Within r²SCAN + SOC, holes in the valence band of lautite (CuAsS) (remark: The undoped crystal's own electrons and holes change the coefficient by 10 μV/K or more up to 10¹⁹ per cm³ at 300 K, up to 10²⁰ at 600 K and up to 10²⁰ at 900 K, and the second set's often at heavier doping and lower temperature too. Those values, of which some even have their sign reversed, hang on the overlap, and on giving electrons and holes the same relaxation time. r2SCAN can close a real gap. HSE06 gives these bands a gap of 0.57 eV) is found to have a Seebeck coefficient at 600 K and a carrier concentration of 1e+18 cm⁻³ of -65 uV/K, a Seebeck coefficient at 600 K and a carrier concentration of 1e+19 cm⁻³ of -42 uV/K, a Seebeck coefficient at 600 K and a carrier concentration of 1e+20 cm⁻³ of 104 uV/K and a Seebeck coefficient at 600 K and a carrier concentration of 1e+21 cm⁻³ of 78 uV/K.
Holes in the valence band of MgCa₃Se₄ [P4/mmm] was studied in HSE06 + SOC, where its Seebeck coefficient at 600 K and a carrier concentration of 1e+18 cm⁻³ equals 576 uV/K, its Seebeck coefficient at 600 K and a carrier concentration of 1e+19 cm⁻³ equals 379 uV/K, its Seebeck coefficient at 600 K and a carrier concentration of 1e+20 cm⁻³ equals 192 uV/K and its Seebeck coefficient at 600 K and a carrier concentration of 1e+21 cm⁻³ equals 54 uV/K.
Conduction-band electrons in monoclinic cobalt diantimonide [P2₁/c] was studied in HSE06 + SOC, where its Seebeck coefficient at 600 K and a carrier concentration of 1e+18 cm⁻³ equals 6 uV/K, its Seebeck coefficient at 600 K and a carrier concentration of 1e+19 cm⁻³ equals 5 uV/K, its Seebeck coefficient at 600 K and a carrier concentration of 1e+20 cm⁻³ equals -7 uV/K and its Seebeck coefficient at 600 K and a carrier concentration of 1e+21 cm⁻³ equals -68 uV/K.
Holes in the valence band of InBi₃O₆ [R-3] was studied in r²SCAN + SOC, where its Seebeck coefficient at 600 K and a carrier concentration of 1e+18 cm⁻³ equals 786 uV/K, its Seebeck coefficient at 600 K and a carrier concentration of 1e+19 cm⁻³ equals 588 uV/K, its Seebeck coefficient at 600 K and a carrier concentration of 1e+20 cm⁻³ equals 389 uV/K and its Seebeck coefficient at 600 K and a carrier concentration of 1e+21 cm⁻³ equals 189 uV/K.
Within r²SCAN + SOC, conduction-band electrons in Cu₂BaSiTe₄ [I222] (remark: The undoped crystal's own electrons and holes change the coefficient by 10 μV/K or more up to 10¹⁸ per cm³ at 300 K, up to 10¹⁹ at 600 K and up to 10¹⁹ at 900 K, and the second set's often at heavier doping and lower temperature too. Those values hang on the gap, and on giving electrons and holes the same relaxation time. r2SCAN usually makes a gap too narrow. HSE06 gives these bands a gap of 0.59 eV) is found to have a Seebeck coefficient at 600 K and a carrier concentration of 1e+18 cm⁻³ of -49 uV/K, a Seebeck coefficient at 600 K and a carrier concentration of 1e+19 cm⁻³ of -134 uV/K and a Seebeck coefficient at 600 K and a carrier concentration of 1e+20 cm⁻³ of -91 uV/K.
Within HSE06 + SOC, holes in the valence band of lithium hexafluorostannate [P4₂/mnm] is found to have a Seebeck coefficient at 600 K and a carrier concentration of 1e+18 cm⁻³ of 745 uV/K, a Seebeck coefficient at 600 K and a carrier concentration of 1e+19 cm⁻³ of 547 uV/K, a Seebeck coefficient at 600 K and a carrier concentration of 1e+20 cm⁻³ of 351 uV/K and a Seebeck coefficient at 600 K and a carrier concentration of 1e+21 cm⁻³ of 170 uV/K.
Conduction-band electrons in beryllium diphosphide [P2₁/c] was studied in r²SCAN + SOC, where its Seebeck coefficient at 600 K and a carrier concentration of 1e+18 cm⁻³ equals -604 uV/K, its Seebeck coefficient at 600 K and a carrier concentration of 1e+19 cm⁻³ equals -406 uV/K, its Seebeck coefficient at 600 K and a carrier concentration of 1e+20 cm⁻³ equals -216 uV/K and its Seebeck coefficient at 600 K and a carrier concentration of 1e+21 cm⁻³ equals -79 uV/K.
Holes in the valence band of Ta₂Zn₂O₇ [C2/m] was studied in r²SCAN + SOC, where its Seebeck coefficient at 600 K and a carrier concentration of 1e+18 cm⁻³ equals 782 uV/K, its Seebeck coefficient at 600 K and a carrier concentration of 1e+19 cm⁻³ equals 584 uV/K, its Seebeck coefficient at 600 K and a carrier concentration of 1e+20 cm⁻³ equals 386 uV/K and its Seebeck coefficient at 600 K and a carrier concentration of 1e+21 cm⁻³ equals 193 uV/K.
Holes in the valence band of NbSnF₇ [P2₁/m] was studied in r²SCAN + SOC, where its Seebeck coefficient at 600 K and a carrier concentration of 1e+18 cm⁻³ equals 797 uV/K, its Seebeck coefficient at 600 K and a carrier concentration of 1e+19 cm⁻³ equals 599 uV/K, its Seebeck coefficient at 600 K and a carrier concentration of 1e+20 cm⁻³ equals 400 uV/K and its Seebeck coefficient at 600 K and a carrier concentration of 1e+21 cm⁻³ equals 199 uV/K.
Holes in the valence band of BaBF₅ [Pmn2₁] was studied in HSE06 + SOC (remark: The holes are so heavy that they may hop rather than move in bands, which the calculation assumes), where its Seebeck coefficient at 600 K and a carrier concentration of 1e+18 cm⁻³ equals 865 uV/K, its Seebeck coefficient at 600 K and a carrier concentration of 1e+19 cm⁻³ equals 667 uV/K, its Seebeck coefficient at 600 K and a carrier concentration of 1e+20 cm⁻³ equals 468 uV/K and its Seebeck coefficient at 600 K and a carrier concentration of 1e+21 cm⁻³ equals 267 uV/K.
Within HSE06 + SOC, electrons in Tl2CdSnTe4 [I-42m] is found to have a Seebeck coefficient at 600 K and a carrier concentration of 1e+18 cm⁻³ of -565 uV/K, a Seebeck coefficient at 600 K and a carrier concentration of 1e+19 cm⁻³ of -372 uV/K, a Seebeck coefficient at 600 K and a carrier concentration of 1e+20 cm⁻³ of -191 uV/K and a Seebeck coefficient at 600 K and a carrier concentration of 1e+21 cm⁻³ of -60 uV/K.
Conduction-band electrons in Zr₂CaBaO₆ [Imm2] was studied in r²SCAN + SOC, where its Seebeck coefficient at 600 K and a carrier concentration of 1e+18 cm⁻³ equals -682 uV/K, its Seebeck coefficient at 600 K and a carrier concentration of 1e+19 cm⁻³ equals -485 uV/K, its Seebeck coefficient at 600 K and a carrier concentration of 1e+20 cm⁻³ equals -296 uV/K and its Seebeck coefficient at 600 K and a carrier concentration of 1e+21 cm⁻³ equals -140 uV/K.
Holes in Zn2TiO4 [Fd-3m] was studied in HSE06 + SOC, where its Seebeck coefficient at 600 K and a carrier concentration of 1e+18 cm⁻³ equals 759 uV/K, its Seebeck coefficient at 600 K and a carrier concentration of 1e+19 cm⁻³ equals 561 uV/K, its Seebeck coefficient at 600 K and a carrier concentration of 1e+20 cm⁻³ equals 365 uV/K and its Seebeck coefficient at 600 K and a carrier concentration of 1e+21 cm⁻³ equals 191 uV/K.
Within r²SCAN + SOC, holes in the valence band of Cu3Au-type Ir₃Ta (remark: The undoped crystal's own electrons and holes change the coefficient by 10 μV/K or more up to 10²¹ per cm³ at 300 K, up to 10²¹ at 600 K and up to 10²¹ at 900 K, and the second set's often at heavier doping and lower temperature too. Those values, of which some even have their sign reversed, hang on the overlap, and on giving electrons and holes the same relaxation time) is found to have a Seebeck coefficient at 600 K and a carrier concentration of 1e+18 cm⁻³ of -2 uV/K, a Seebeck coefficient at 600 K and a carrier concentration of 1e+19 cm⁻³ of -2 uV/K, a Seebeck coefficient at 600 K and a carrier concentration of 1e+20 cm⁻³ of -2 uV/K and a Seebeck coefficient at 600 K and a carrier concentration of 1e+21 cm⁻³ of -2 uV/K.
Within r²SCAN + SOC, holes in the valence band of RePbO₄Cl [Pmn2₁] is found to have a Seebeck coefficient at 600 K and a carrier concentration of 1e+18 cm⁻³ of 746 uV/K, a Seebeck coefficient at 600 K and a carrier concentration of 1e+19 cm⁻³ of 548 uV/K, a Seebeck coefficient at 600 K and a carrier concentration of 1e+20 cm⁻³ of 350 uV/K and a Seebeck coefficient at 600 K and a carrier concentration of 1e+21 cm⁻³ of 159 uV/K.
Within r²SCAN + SOC, holes in the valence band of tetragonal tin(II) fluoride is found to have a Seebeck coefficient at 600 K and a carrier concentration of 1e+18 cm⁻³ of 639 uV/K, a Seebeck coefficient at 600 K and a carrier concentration of 1e+19 cm⁻³ of 441 uV/K, a Seebeck coefficient at 600 K and a carrier concentration of 1e+20 cm⁻³ of 249 uV/K and a Seebeck coefficient at 600 K and a carrier concentration of 1e+21 cm⁻³ of 92 uV/K.
Within HSE06 + SOC, holes in the valence band of rhombohedral tin(II) telluride is found to have a Seebeck coefficient at 600 K and a carrier concentration of 1e+19 cm⁻³ of 239 uV/K, a Seebeck coefficient at 600 K and a carrier concentration of 1e+20 cm⁻³ of 144 uV/K and a Seebeck coefficient at 600 K and a carrier concentration of 1e+21 cm⁻³ of 68 uV/K.
Electrons in BaAl(BO3)F2 [P63/m] was studied in HSE06 + SOC, where its Seebeck coefficient at 600 K and a carrier concentration of 1e+18 cm⁻³ equals -480 uV/K, its Seebeck coefficient at 600 K and a carrier concentration of 1e+19 cm⁻³ equals -285 uV/K and its Seebeck coefficient at 600 K and a carrier concentration of 1e+20 cm⁻³ equals -116 uV/K.
Holes in Ag2SiO3 [P212121] was studied in r²SCAN + SOC (remark: The undoped crystal's own electrons and holes change the coefficient by 10 μV/K or more up to 10¹⁹ per cm³ at 900 K, and the second set's often at heavier doping and lower temperature too. Those values, of which some even have their sign reversed, hang on the gap, and on giving electrons and holes the same relaxation time. r2SCAN usually makes a gap too narrow. HSE06 gives these bands a gap of 2.00 eV), where its Seebeck coefficient at 600 K and a carrier concentration of 1e+18 cm⁻³ equals 724 uV/K, its Seebeck coefficient at 600 K and a carrier concentration of 1e+19 cm⁻³ equals 528 uV/K, its Seebeck coefficient at 600 K and a carrier concentration of 1e+20 cm⁻³ equals 331 uV/K and its Seebeck coefficient at 600 K and a carrier concentration of 1e+21 cm⁻³ equals 148 uV/K.
Conduction-band electrons in GaLiAs₂O₇ [C2] was studied in r²SCAN + SOC, where its Seebeck coefficient at 600 K and a carrier concentration of 1e+18 cm⁻³ equals -463 uV/K, its Seebeck coefficient at 600 K and a carrier concentration of 1e+19 cm⁻³ equals -269 uV/K and its Seebeck coefficient at 600 K and a carrier concentration of 1e+20 cm⁻³ equals -104 uV/K.
Conduction-band electrons in AuCoS₂ [R-3m] was studied in r²SCAN + SOC (remark: The undoped crystal's own electrons and holes change the coefficient by 10 μV/K or more up to 10¹⁹ per cm³ at 600 K and up to 10²⁰ at 900 K, and the second set's often at heavier doping and lower temperature too. Those values hang on the gap, and on giving electrons and holes the same relaxation time. r2SCAN usually makes a gap too narrow. HSE06 gives these bands a gap of 1.19 eV), where its Seebeck coefficient at 600 K and a carrier concentration of 1e+18 cm⁻³ equals -351 uV/K, its Seebeck coefficient at 600 K and a carrier concentration of 1e+19 cm⁻³ equals -465 uV/K, its Seebeck coefficient at 600 K and a carrier concentration of 1e+20 cm⁻³ equals -286 uV/K and its Seebeck coefficient at 600 K and a carrier concentration of 1e+21 cm⁻³ equals -126 uV/K.
Holes in the valence band of Sn₂SrAs₂ [R-3m] was studied in HSE06 + SOC, where its Seebeck coefficient at 600 K and a carrier concentration of 1e+18 cm⁻³ equals -94 uV/K, its Seebeck coefficient at 600 K and a carrier concentration of 1e+19 cm⁻³ equals -33 uV/K and its Seebeck coefficient at 600 K and a carrier concentration of 1e+20 cm⁻³ equals 123 uV/K.
Electrons in Cu3PO4 [P-43m] was studied in HSE06 + SOC, where its Seebeck coefficient at 600 K and a carrier concentration of 1e+18 cm⁻³ equals -483 uV/K, its Seebeck coefficient at 600 K and a carrier concentration of 1e+19 cm⁻³ equals -288 uV/K and its Seebeck coefficient at 600 K and a carrier concentration of 1e+20 cm⁻³ equals -116 uV/K.
Holes in Sc2GeS4 [Pnma] was studied in r²SCAN + SOC, where its Seebeck coefficient at 600 K and a carrier concentration of 1e+18 cm⁻³ equals 549 uV/K, its Seebeck coefficient at 600 K and a carrier concentration of 1e+19 cm⁻³ equals 354 uV/K, its Seebeck coefficient at 600 K and a carrier concentration of 1e+20 cm⁻³ equals 177 uV/K and its Seebeck coefficient at 600 K and a carrier concentration of 1e+21 cm⁻³ equals 67 uV/K.